{"formula": "rhombohedral HgGa4P4Te", "sg": "#160", "case": "-2.4% biaxial strain in the (0001) plane", "xc": "PBEsol", "average DOS within approximately ±0.2 eV of the Fermi level [states/eV per atom]": 0.138, "E_strain [meV per atom]": 11.05, "mean in-plane stress σ_∥ (positive = tensile) [GPa]": -3.277}
{"formula": "beta-tin", "case": "-1% biaxial strain in the (110) plane", "xc": "r2SCAN", "average DOS within approximately ±0.2 eV of the Fermi level [states/eV per atom]": 0.438, "mean Fermi velocity ⟨v_F⟩ [10⁵ m/s]": 13.38, "Drude ħω_p (rms average over x, y and z) [eV]": 9.065, "direction-averaged ρλ [10⁻¹⁶ Ω m²]": 8.756, "E_strain [meV per atom]": 1.866, "mean in-plane stress σ_∥ (positive = tensile) [GPa]": -1.094}
{"formula": "tetragonal Y2ZnIn", "sg": "#123", "case": "+1.2% uniaxial strain along [001]", "xc": "PBEsol", "average DOS within approximately ±0.2 eV of the Fermi level [states/eV per atom]": 0.740, "mean Fermi velocity ⟨v_F⟩ [10⁵ m/s]": 3.110, "E_strain [meV per atom]": 0.508, "axial stress under uniaxial loading (tensile positive) [GPa]": 0.543}
{"formula": "tetragonal Ta2V", "sg": "#129", "xc": "PBEsol", "average DOS within approximately ±0.2 eV of the Fermi level [states/eV per atom]": 1.461}
{"formula": "trigonal Hf2ZrWN4", "sg": "#156", "xc": "r2SCAN+SOC", "average DOS within approximately ±0.2 eV of the Fermi level [states/eV per atom]": 0.320}
{"formula": "tetragonal Y2NiAuC", "sg": "#123", "xc": "HSE06", "average DOS within approximately ±0.2 eV of the Fermi level [states/eV per atom]": 0.525, "Voigt–Reuss–Hill shear modulus [GPa]": 47.89, "E_Hill [GPa]": 126.1, "C11 [GPa]": 198.8, "C12 [GPa]": 46.89, "C13 [GPa]": 78.38}
{"formula": "cubic CrNi3S4", "sg": "#215", "xc": "BEEF-vdW", "average DOS within approximately ±0.2 eV of the Fermi level [states/eV per atom]": 1.124}
{"formula": "orthorhombic CaIrCu", "sg": "#74", "case": "on the lattice of CaIrPd", "xc": "LAK", "average DOS within approximately ±0.2 eV of the Fermi level [states/eV per atom]": 0.676}